According to DFT (LDA), a Ga atom occupying a B lattice site (GaB) (site 1 of 2) in ordered Ta$_{0.5}$Nb$_{0.5}$FeB (Amm2, no. 38) (1 in 10) has an average DOS within approximately ±0.4 eV of the Fermi level of 0.466 states/eV per atom, a spin polarization near the Fermi level of -15.29 %, a net spin magnetic moment per cell of 19.89 μB and a max. atomic spin moment m$_s$ of 2.258 μB.